First-principles data

RPBE ΔSCF on r2SCAN+rVV10 geometries predicts that a C atom (bonded to H and 2 O) of intact adsorbed HCOOH on bare Pt(111) (coverage 0.94 per nm²) (remark: not checked against measurements) has a C 1s CLS after adding the surface's pre-adsorption work function (ref. C bonded to H and 2 O in HCOOH gas) of -2.53 eV.

RPBE gives Cu self-diffusion along the coincidence interface of Cu(111) with Ta-terminated trigonal Ta2N(0001) (commensurate 13:9 interface supercell, rotated 13.9°, Ta2N strained -1.2%/-1.2%) (remark: the same calculation in r2SCAN missed its lab check; an idealized interface) a Cu vacancy formation energy of 0.21 eV and a self-interstitial formation energy in Cu of 1.86 eV.

G0W0@ωB97X-D3(BJ)//ωB97X-D3(BJ) gives gaseous SbH2(NEt2) (name: (diethylamido)dihydridoantimony) (remark: not checked against measurements) an ionisation energy of occupied level 2, counted from the highest, degenerate levels grouped of 9.5 eV, an ionisation energy of occupied level 3, counted from the highest, degenerate levels grouped of 11.4 eV, an ionisation energy of occupied level 4, counted from the highest, degenerate levels grouped of 12.0 eV, an ionisation energy of occupied level 5, counted from the highest, degenerate levels grouped of 12.2 eV, an ionisation energy of occupied level 6, counted from the highest, degenerate levels grouped of 12.7 eV and an ionisation energy of occupied level 7, counted from the highest, degenerate levels grouped of 13.1 eV.

transition-state theory with Eckart tunneling on PBE0-D3(BJ)//ωB97X-D3(BJ) predicts that the protolytic elimination of C2H6 from Ga(C2H5)(CH3O)2 + CH3OH to form Ga(CH3O)3 in the gas phase (remark: the same calculation in ωB97M-V missed its lab check on rates) has a log₁₀[k∞(100 °C)/(cm³ molec⁻¹ s⁻¹)] of -22.2, a log₁₀[k∞(200 °C)/(cm³ molec⁻¹ s⁻¹)] of -20.7, a log₁₀[k∞(300 °C)/(cm³ molec⁻¹ s⁻¹)] of -19.7 and a log₁₀[k∞(400 °C)/(cm³ molec⁻¹ s⁻¹)] of -18.9.